Compound & Symmetry & Case & Theory & Remark & Result & measured \\
\hline
Cu$_2$InScSe$_3$S & P1 & - & r2SCAN meta-GGA & - & formation energy -0.9 eV per atom & - \\
Mg3Y6Al2In & Immm & +3% shear strain between [010] and [001] & DFT (PBEsol) & - & lowest optical phonon at the zone centre (negative if imaginary) 49.88 cm⁻¹ & - \\
ZrPt$_2$S$_3$Se$_3$ & P3m1 & - & vdW-DF & - & theoretical smallest direct gap 0.900 eV & - \\
NbWMo$_2$Si$_8$ & Pmmm & - & DFT (PBEsol) & - & density of states within about 0.4 eV of the Fermi level 0.227 states/eV per atom; shear modulus (Hill average) 169.5 GPa; Young's modulus (Hill average) 401.7 GPa; Poisson's ratio (Hill average) 0.185; longitudinal speed of sound in a polycrystal 7.876 km/s; transverse speed of sound in a polycrystal 4.898 km/s & - \\
MAX-phase Zr$_2$InN & - & +1.5% biaxial strain in the (0001) plane, other dimensions held & HSE06 hybrid DFT & - & lowest optical phonon at the zone centre (negative if imaginary) 63.94 cm⁻¹ & - \\
Nb$_4$C$_3$ & I4/mmm & - & HSE06 hybrid DFT & - & density of states within about 0.2 eV of the Fermi level 0.313 states/eV per atom & - \\
Cd$_6$HfO$_8$ & Fm$\bar{3}$m & - & r2SCAN meta-GGA & - & lowest optical phonon at the zone centre (negative if imaginary) 56.26 cm⁻¹; birefringence (extraordinary less ordinary index) 0.000 & - \\
Y$_4$Sb$_2$S$_3$ & P$\bar{3}$m1 & - & r2SCAN+D3(BJ) & without LO-TO splitting & highest zone-center phonon frequency 265 cm⁻¹ & - \\
ScRhCuMg & F$\bar{4}$3m & - & HSE06 hybrid DFT & - & density of states within about 0.2 eV of the Fermi level 0.508 states/eV per atom; mean Fermi velocity 5.823 10⁵ m/s; shear modulus (Hill average) 33.67 GPa; Young's modulus (Hill average) 91.31 GPa; elastic constant C11 133.2 GPa; elastic constant C12 92.01 GPa & - \\
Y$_2$GeMoO$_8$ & I$\bar{4}$ & - & mBJ & - & theoretical smallest direct gap 3.314 eV & - \\
Sr$_2$SnAgN & P4/mmm & - & r2SCAN+SOC & - & volume 25 Å³ per atom & - \\
Sr$_2$Na$_2$NiO$_2$Se$_2$ & I4/mmm & - & DFT (PBEsol) & - & net magnetic moment 0.1 μB per atom & - \\
CdAu2Sn & Pm & on the lattice of MgAu2Sn & rMS-RPBEl & - & density of states within about 0.2 eV of the Fermi level 0.311 states/eV per atom; mean Fermi velocity 9.510 10⁵ m/s & - \\
RbH$_2$PO$_3$S & Cm & - & TPSS & doubtful: it includes the strain energy of another functional's geometry & formation energy -1.5 eV per atom & - \\
ZrHf$_2$O$_6$ & Cm & - & DFT (PBEsol) & without LO-TO splitting & highest zone-center phonon frequency 756 cm⁻¹ & - \\
CsK$_2$Au$_3$Bi$_2$ & R$\bar{3}$m & - & r2SCAN meta-GGA & - & volume 33 Å³ per atom & - \\
Cd3ZnTe4 & R3m & - & DFT (PBEsol) & - & lowest optical phonon at the zone centre (negative if imaginary) 24.39 cm⁻¹ & - \\
Cu6SnMoSe4S4 & Imm2 & - & PET-MAD-S 1.6 (machine-learned potential) & - & bulk modulus 53 GPa & - \\
magnesium orthosilicate & P$\bar{3}$m1 & +1.5% biaxial strain in the (0001) plane & evGW0@r2SCAN & - & theoretical smallest direct gap 7.908 eV & unstrained Mg2SiO4 (forsterite, Pnma): band gap 8.4 eV (single crystal) \\
AgCaYF$_6$ & P3 & - & mBEEF & - & formation energy -3.7 eV per atom & - \\
3C-SiC & F-43m & - & DFT (PBEsol) & - & theoretical smallest direct gap 4.454 eV & smallest direct gap 6.0 eV (3C, 298 K) \\
titanium arsenide & P6$_3$/mmc & at 2.5 GPa & HSE06 hybrid DFT & - & density of states within about 0.2 eV of the Fermi level 0.306 states/eV per atom & - \\
Zr$_2$TaIn & P4/mmm & - & DFT (PBEsol) & - & resistivity times mean free path, ρλ (mean over directions) 10.73 10⁻¹⁶ Ω m²; resistivity times mean free path, ρλ (in the basal plane) 8.478 10⁻¹⁶ Ω m²; resistivity times mean free path, ρλ (along c) 22.89 10⁻¹⁶ Ω m²; Poisson's ratio (Hill average) 0.335; longitudinal speed of sound in a polycrystal 4.306 km/s; transverse speed of sound in a polycrystal 2.146 km/s & - \\
ordered In$_{0.75}$Ga$_{0.25}$As$_{0.75}$Sb$_{0.25}$ & R3m & - & DFT (PBEsol) & without LO-TO splitting & highest zone-center phonon frequency 244 cm⁻¹ & - \\